compound, symmetry, case, functional, work function Φ [eV]
MnFeGa, P63/mmc, (21-30) surface, DFT-r2SCAN, 4.48